DFT results

MgTiPt4Zn2 (P4/mmm)
functional: r²SCAN
remark: elastically unstable
crystal density: 13.8 g/cm^3

intermetallic SrPtZnGa2 (I-4m2, tetragonal)
functional: r²SCAN
crystal density: 8.09 g/cm^3

Sr2Pb2DyCu3O8 (P4/mmm, tetragonal)
functional: r²SCAN
crystal density: 7.81 g/cm^3

Nb2VTe2Se4 (P3m1, trigonal)
functional: r2SCAN+rVV10
crystal density: 6.12 g/cm^3

praseodymium iridium oxide (Pr3IrO7) (Cmcm, orthorhombic)
functional: r²SCAN
crystal density: 7.70 g/cm^3

strontium palladium indium germanide (Sr2Pd4In3Ge) (P-4m2, tetragonal)
functional: r²SCAN
crystal density: 7.46 g/cm^3

SnGeO3 (R-3, rhombohedral)
functional: r²SCAN
crystal density: 4.76 g/cm^3

CsU2O4F5 (Cmcm, orthorhombic)
functional: r²SCAN
crystal density: 5.55 g/cm^3